First-principles data

With r2SCAN+rVV10, we obtain for NH4Te2·NH3 (P1) an orbital-resolved DOS at EF for N 2p (eV⁻¹ per N atom) of 0.007, an orbital-resolved DOS at EF for H 1s (eV⁻¹ per H atom) of 0.002, an orbital-resolved DOS at EF for Te 5s (eV⁻¹ per Te atom) of 0.017 and an orbital-resolved DOS at EF for Te 5p (eV⁻¹ per Te atom) of 0.58.